non-crystalline ZrO₂, one Ar atom, at one supercell's bottleneck, with a closest Ar–O contact of 2.59 Å and its centre 2.23 Å from the nearest atom of the empty host | r2SCAN+rVV10 (remark: not checked against measurements; a learned potential made the glass; bonds of the glass change; what the saddle joins is unconfirmed; the barrier is only a lower bound for its path) | barrier to permeation (highest point of the easiest path through the glass, relative to the free gas): 5.18 eV | barrier to diffusion (highest point of the easiest path through the glass, relative to the lowest site): 4.02 eV | zero-point correction to the barrier to permeation: 0.03 eV
non-crystalline In–Ga–Zn oxide with [In]:[Ga]:[Zn] = 1:3:2, 17 non-hydroxyl O atoms (those within 4 Å of the defect) at an O vacancy holding two H (charge +2; as one H on metal and a hydroxyl; the missing O was bonded to 2 Ga and 1 Zn; nearest metals Ga at 1.9 Å, Ga at 2.0 Å, Zn at 2.9 Å, Ga at 3.3 Å and Ga at 3.3 Å) | r2SCAN (remark: not checked against measurements; a learned potential made the glass; without the cell's charged background, about 0.2 eV higher per unit of positive charge) | mean initial-state O 1s binding-energy shift (relative to the same atoms without the defect): 0.34 eV
amorphous SiO₂ (low density), one HF molecule | transition-state theory on rev-vdW-DF2 on r2SCAN+rVV10 geometries (remark: not checked against measurements; the glass is a bond-switching model; may hold only below about 10^4 Pa; uncertain by an order of magnitude or more; a real film may be far more permeable; in some cells one of the path's saddles is unconfirmed, so the barrier may be too low, or a lower path may be missing) | log10 of the permeability in mol/(m s Pa) (dilute gas, 25 °C, median over 5 cells): -12.1
clean RuAl(110) surface, C atom (in C14H17Ru; bonded to 3 C and Ru; one of 2 alike) of reacted Ru(EtCp)2 (split into C14H17Ru (on Al and Ru) and H (on Ru)), 1.00 nm⁻² coverage | PBEsol ΔSCF on r2SCAN+rVV10 geometries (remark: not checked against measurements; other products may be lower) | core-level C 1s binding-energy shift (relative to C bonded to 3 C and Ru in gaseous Ru(EtCp)2, after adding the adsorbate-free surface's work function): -0.52 eV
diamond cubic Si (space group Fd3̄m), (V_Si–Se_Si) defect complex, charge -1, spin 1/2, about Cs symmetry, nucleus: Si with 4 Si at 2.36 to 2.38 Å, 6.22 Å from the atom with the most spin, mean of 2 alike | r2SCAN on HSE06 geometries (remark: sensitive to the k-mesh; rough, as it's sensitive to the k-mesh; the isotropic part lacks core polarization) | isotropic ²⁹Si hyperfine coupling a: -16.1 MHz | axial ²⁹Si hyperfine coupling b (A∥ = a + 2b): -1.88 MHz
a Si dangling bond (backed by two Ge and one O) near the interface of HfO2/SiO2 on Si0.75Ge0.25(001) strained to Si, 0.4 Å into the Si0.75Ge0.25 from interface 4, the lower (001) face of Si0.75Ge0.25 against SiO2, total charge 0, reaction: among the atoms of Si-Cl + H2O, a step that breaks Si-Cl and forms Si-O, Hf-Cl and Cl-H | HISS (remark: one path at one site in one model; a more direct path may be much lower; not checked against measurements) | energy of the transition state relative to the neutral passivated site alone and H2O in the gas: 0.84 eV
amorphous InGaZnO4 of low density (5.53 g/cm³), In atom (with a share of the trapped electrons; neighbours O at 2.14, 2.23 and 2.25 Å; nearest metal Zn at 2.67 Å; 2.87 Å from the defect) at an O vacancy holding one H (charge -1; as H on metal; the missing O was bonded to 1 In, 1 Ga and 1 Zn; nearest metals Zn at 1.8 Å, In at 2.4 Å, Ga at 2.8 Å, In at 2.9 Å and Zn at 3.0 Å) | r2SCAN ΔSCF (remark: not checked against measurements; a learned potential made the glass; metals trap two of the electrons, and in HSE06 such forms are almost never as stable as charge +1; includes a lasting rearrangement of the glass; without the cell's charged background, about 0.2 eV higher per unit of positive charge) | core-level In 3d binding-energy shift (relative to its element's mean in the defect-free film): -0.53 eV
NiAl (space group Pm3̄m), Fe_Ni, chemical-potential range limited by precipitation of the pure elements or by vacancies forming spontaneously, without other compounds as competing phases | optB86b-vdW on r2SCAN geometries (remark: not checked against measurements) | solution energy (Ni-rich, Fe from bulk Fe): 0.65 eV | solution energy (Al-rich, Fe from bulk Fe): -0.42 eV